First-principles data

According to HSE06, the (100) surface of Li2PtF6 [P42/mnm] (7.0 Å film) has an E_vac − E_VBM of 8.75 eV.